CaCoP (No. 12) | r2SCAN | Fermi-level DOS projected onto Ca 3d orbitals (per eV per Ca atom): 0.16 | Fermi-level DOS projected onto Co 3d orbitals (per eV per Co atom): 0.75 | Fermi-level DOS projected onto P 3p orbitals (per eV per P atom): 0.26
BaCaCo₂F₈ (No. 2) | r²SCAN+U | mean net atomic charge of Ba from Bader analysis: 1.74 e | mean net atomic charge of Ca from Bader analysis: 1.70 e | mean net atomic charge of Co from Bader analysis: 1.54 e | mean net atomic charge of F from Bader analysis: -0.81 e
Sc₇SiS₅ (No. 63) | r2SCAN | N(EF): 0.63 per eV per atom
ScMgCu₄In₂ (No. 123) | r2SCAN | N(EF): 0.28 per eV per atom
Sr2H2Po (I4/mmm) | HSE06 | calculated VBM–CBM gap: 1.90 eV
Ba₂CoN₂ (No. 12) | r2SCAN | VB1–VB2 splitting in the spin channel of the VBM: 0.38 eV
Hf6Al2N (Fm-3m) | r2SCAN | calculated band gap including spin-orbit coupling: 0.00 eV
Au₃ZrTe₄ (No. 215) | r²SCAN+rVV10 | ε″ (interband, 3 eV): 8.7 | ε″ (interband, 5 eV): 6.2